At the r2SCANh level, Mg₂HfZrN₄ [P2/m] (+1% biaxial strain in the (001) plane) shows a theoretical VBM–CBM gap of 2.08 eV.